Compound, Symmetry, Case, Functional, Remark, Result
GaAs (gallium monoarsenide), F-43m, "Au replacing Ga at the As-core Frank partial of vacancy type, partial with b = 1/3⟨111⟩ bounding a (111) stacking fault, ξ ∥ ⟨110⟩, lowest-energy core of those found, 1 defect per 16.0 Å of line length", r2SCAN, -, "distance between Au and its closest neighboring atom at the core, charge 0 2.44 angstrom; net atomic charge of Au at the dislocation core from Löwdin population analysis, charge state 0 0.53 e; distance from the dislocation core center to the most stable site, q = 0 0.7 angstrom; excess Voronoi cell volume in the defect-free core at its preferred segregation site (charge state 0) 2.6 %"
BAs (boron monoarsenide), F-43m, "Au substituting for B at the B core of a 30° Shockley partial, Burgers vector 1/6⟨112⟩, line along ⟨110⟩, glide plane (111), core structure: glide set, with its core atoms paired along the line, one defect per 13.5 Å of line", r2SCAN, -, "distance between Au and its closest neighboring atom at the core, charge 0 2.38 angstrom; net atomic charge of Au at the dislocation core from Löwdin population analysis, charge state 0 0.71 e; distance from the dislocation core center to the most stable site, q = 0 2.9 angstrom; excess Voronoi cell volume in the defect-free core at its preferred segregation site (charge state 0) 6.6 %"
an extra Au atom in hydrogenated amorphous silicon carbonitride (SiCN:H) with 39% H, -, "charge -1, mean over cells' lowest sites", r2SCAN, this method missed its lab check; the glass is a bond-switching model, shortest Au–X distance (X = any atom) 1.79 angstrom